Mn2Ca2C2N in C2/m, No. 12 was studied in DFT (r2SCAN), where its magnetic moment equals 0.00 μB per atom.

Within r²SCAN+rVV10, α-tetraselenium tetranitride is found to have a bulk modulus of 15 GPa.

titanium triselenide in P21/m, No. 11 was studied in r²SCAN+D4, where its density equals 5.38 g/cm³ and its energy above competing phases equals 14 meV/atom.

the Ga4Co2Mn (0001) surface in R-3m, No. 166 was studied in DFT (r2SCAN), where its work function equals 4.44 eV.

Ga11AlSi36C36N12 in Cm was studied in DFT (r2SCAN), where its density equals 3.96 g/cm³, its energy above competing phases equals 49 meV/atom and its cohesive energy equals 5.98 eV/atom.

ordered CuGa0.5Al0.5O2 in P2/m, No. 10 was studied in r²SCAN+rVV10, where its density equals 5.79 g/cm³, its energy above competing phases equals 8 meV/atom and its cohesive energy equals 5.24 eV/atom.

Within DFT (r2SCAN), CoTiAs in Pnma, No. 62 is found to have an energy of the cheapest swap of two unlike atoms of 2.87 eV.

Ba3(AsO4)2 in R-3m was studied in an optimally tuned hybrid with spin-orbit coupling, where its theoretical band gap equals 7.52 eV.

Within r²SCAN+rVV10, zinc monoarsenide in Pbca, No. 61 is found to have a formation energy of -0.19 eV per atom.

Within band alignment in G0W0 (on r²SCAN's bands), the (001) surface of BaPbSi2O6 in P21 is found to have an ionisation energy by G0W0 at the most stable face of 6.72 eV and an electron affinity by G0W0 at the most stable face of 0.63 eV.

Within PBE0, ordered Mg0.125Zn0.875HfF6 in R-3, No. 148 is found to have a formation energy of -3.49 eV per atom.

Within DFT (r2SCAN), AgPdTh4 in I422, No. 97 is found to have a density of 11.59 g/cm³, an energy above competing phases of 18 meV/atom, a cohesive energy of 5.40 eV/atom and a states at Fermi level of 1.01 per eV per atom.

Ga2W3 in P4/mbm, No. 127 was studied in DFT (r2SCAN), where its volume equals 15.1 Å³ per atom.

Within r²SCAN+U, Nb8Co8PbSr15O48 in F-43m, No. 216 is found to have a volume of 11.8 Å³ per atom.

Within r²SCAN+rVV10, Bi2RhCa in P4/nmm, No. 129 (remark: the magnetic order is undecided) is found to have a largest atomic moment of 0.33 μB, a magnetisation of 0.04 T, a size of the spin polarisation at Fermi level of 12 % and a lead of parallel spins over the best other order of 0.0 meV per magnetic atom.

In2Ca5As6 in Pbam, No. 55 was studied in hybrid DFT (HSE06), where its theoretical least direct gap equals 0.93 eV and its theoretical band gap with spin-orbit coupling equals 0.91 eV.